compound, symmetry, system, theory, remark, result
In4ScY2La, R-3m, "(11-20) surface, thickness t = 13.1 Å", DFT-PBEsol, -, work function φ 3.50 eV
Rh5Cr, P-62m, "(10-10) surface, thickness t = 12.0 Å", DFT-HSE06, -, D(E) averaged from about 0.2 eV below to about 0.2 eV above EF 0.802 states/eV per atom
AlAu, Pnma, "(010) surface, thickness t = 5.3 Å", r2SCAN+SOC, -, surface energy 1.22 J m⁻²
nickel(II) tungstate, C2/m, "Ga_Ni defect (site 2 of 2), substitution level 1/4", DFT-PBEsol, -, ΔE_sub -1.79 eV
GaInSc4N2, P-6m2, "(11-20) surface, thickness t = 4.8 Å", HISS, -, theoretical band gap Eg 0.00 eV
Zn3NiSc, Pm-3m, "neutral Zn_i defect, 30-atom cell, chemical potentials of the pure elements", SCAN, doubtful: it includes the strain energy of another functional's geometry, formation enthalpy 1.05 eV
W8ZnN9, Cc, middle dopant–dopant configuration, N12, doubtful: it includes the strain energy of another functional's geometry, pair interaction energy (negative = attractive) 0.145 eV
WTiO3, C2/m, "(001) surface, thickness t = 13.3 Å", MS0, -, work function φ 2.84 eV
Al2Hf8C3N3, P-3m1, "neutral Vac_Hf defect (next to 3 C), 48-atom cell, chemical potentials of the pure elements", r2SCAN+D3(BJ)-ATM, -, formation enthalpy 5.70 eV
Nb4SbSe8, F-43m, -, DFT-PBEsol, -, V/N 22.7 Å3/atom
c-Zr3N4, I-43d, "Rh substituting for Zr, 8.33% Rh", PBEsol+DMFT, -, highest long-lived on-site d-electron moment in the paramagnetic (PM) phase 0.123 μB; largest instantaneous d-shell magnetic moment 1.259 μB
CuCo3TaTi, R3m, "neutral Ti_Ta defect, 24-atom simulation cell", r2SCAN+rVV10, -, D(E) averaged from about 0.4 eV below to about 0.4 eV above EF 1.244 states/eV per atom
Co7Hf4Ge6, Im-3m, "Nb_Co defect (6-fold site), substitution level 1/14", MS0, -, D(E) averaged from about 0.4 eV below to about 0.4 eV above EF 0.499 states/eV per atom
Rh4Ni5, I4/mmm, "(100) surface, 3.9 Å film", DFT-HSE06, "doubtful: the cells may be in different spin or electronic states, so their differences needn't come from the stated change", D(E) averaged from about 0.2 eV below to about 0.2 eV above EF 0.319 states/eV per atom; spin polarization near the Fermi level -6.27 %
Sr3Na3P2Sb, P-62m, -, DFT-PBEsol, -, theoretical band gap Eg 0.89 eV
L12 FeNi3, -, "Hf_Ni defect, substitution level 1/24", PBEsol+DMFT, -, highest long-lived on-site d-electron moment in the paramagnetic (PM) phase 2.480 μB; largest instantaneous d-shell magnetic moment 2.713 μB
Mn4CrW, F-43m, "Fe_W defect, substitution level 1/4", DFT-PBEsol, -, D(E) averaged from about 0.4 eV below to about 0.4 eV above EF 1.240 states/eV per atom; spin polarization near the Fermi level 2.34 %; net magnetic moment of the simulation cell (spin only) 0.197 μB; largest single-site spin moment (m_max) 0.947 μB
InCuMgTe3, Cm, "(010) surface, thickness t = 6.6 Å", MS0, doubtful: it includes the strain energy of another functional's geometry, surface energy 0.36 J m⁻²
Ag4TeO4S, P213, "Cd_Ag defect (3-fold site), substitution level 1/16", SevenNet-l3i5+D3(BJ) (machine-learned potential), -, ΔE_sub -1.03 eV
Ga2Rb2As2O, C2/m, -, DFT-r2SCAN, -, V/N 24.5 Å3/atom
In2Ni, Fddd, "(100) surface, thickness t = 7.9 Å", DFT-HSE06, doubtful: it includes the strain energy of another functional's geometry, surface energy 0.81 J m⁻²
Ca2MgCu2, P-3m1, "Pb substituting for Mg, 1 in 6", GAM, doubtful: it relaxed to a cell whose proportions differ from the given one's by over 8%, ΔE_sub 0.29 eV
Fe4CoGe2, R-3m, -, DFT-PBEsol, -, D(E) averaged from about 0.4 eV below to about 0.4 eV above EF 0.626 states/eV per atom; spin polarization near the Fermi level 6.01 %; largest single-site spin moment (m_max) 2.330 μB
Mg7Pd2Ag, P3m1, "(11-20) surface, 6.9 Å film", DFT-PBEsol, doubtful: the cell's symmetry or starting geometry may have kept it from a lower structure, work function φ 3.87 eV
HgAu2Li2Hf, Cm, -, DFT-PBEsol, -, shear sound speed (polycrystalline) 1.405 km s⁻¹; Debye characteristic temperature from elastic data 181.5 K
K5CoSeO2, P4/mmm, "neutral O vacancy, 36-atom cell", r2SCAN+rVV10, -, net magnetic moment of the simulation cell (spin only) 8 μB; largest single-site spin moment (m_max) 1.935 μB
Ru3CoZr4Si4, P-1, -, SevenNet-l3i5 (machine-learned potential), doubtful: it relaxed to a cell whose proportions differ from the given one's by over 8%, V/N 16.0 Å3/atom
PdMoHf2, Fm-3m, "neutral Hf_Mo defect, 32-atom simulation cell", DFT-PBEsol, -, D(E) averaged from about 0.4 eV below to about 0.4 eV above EF 0.617 states/eV per atom
Nb4Pd4Si3Ge, Pm, -, PET-OMat-S (machine-learned potential), -, ΔEf -0.66 eV per atom
Mn2CdBr6, -, "neutral Vac_Cd defect in a sheet, 36-atom simulation cell", DFT-r2SCAN, -, net magnetic moment of the simulation cell (spin only) 38 μB; largest single-site spin moment (m_max) 4.426 μB
ZnPtSr2, P21/m, "(010) surface, thickness t = 8.8 Å", vdW-DF2, -, work function φ 3.24 eV
Ca2SrTe3, Immm, "(001) surface, thickness t = 6.8 Å", DFT-r2SCAN, -, valence band maximum below the vacuum level 4.20 eV